Calculated properties

With RPBE on r²SCAN geometries, we obtain for dissolved Mn in cubic HfC [Fm$\bar{3}$m] (chemical potentials bounded by the elemental phases or spontaneous vacancy formation, competing compounds not considered) (remark: the same calculation in r2SCAN missed its lab check; this route is in doubt) an equilibrium activation energy Q for diffusion via Hf vacancies in the Hf-rich limit, measured from its lowest-energy site of 10.85 eV and a Q (V_Hf mechanism, equilibrium, C-rich, from the most stable site) of 9.73 eV.